Computed values

| formula | theory | remark | result |
|---|---|---|---|
| NaTaO<sub>3</sub>–KTaO<sub>3</sub> heterointerface (substrate: SrTiO<sub>3</sub>(001)) | a dielectric-dependent hybrid+SOC | - | hole barrier from NaTaO<sub>3</sub> into KTaO<sub>3</sub> -0.120 eV; calculated E<sub>g</sub>(NaTaO<sub>3</sub>) 4.45 eV; calculated E<sub>g</sub>(KTaO<sub>3</sub>) 3.85 eV |
| Cr(100) (Im-3m) on top of PdCoO<sub>2</sub>(01-12) (R-3m) | r2SCAN+rVV10 | - | work of separation (WoS) 3.15 J m⁻²; shortest nearest-neighbor distance across the interface 2.02 Å; contact potential difference Φ(Cr) − Φ(PdCoO<sub>2</sub>) -1.24 eV |
| PdCoO<sub>2</sub>(01-12) (R-3m) on top of Bi<sub>2</sub>O<sub>3</sub>(010) (P2<sub>1</sub>/c) | r2SCAN+rVV10 | this method failed a lab check: work of separation | work of separation (WoS) 0.630 J m⁻² |
| Nb<sub>3</sub>B<sub>4</sub>(001) (Immm) on top of YSe(100) (Fm-3m) | r2SCAN+rVV10 | - | work of separation (WoS) 1.97 J m⁻²; shortest nearest-neighbor distance across the interface 2.65 Å; contact potential difference Φ(Nb<sub>3</sub>B<sub>4</sub>) − Φ(YSe) 1.40 eV |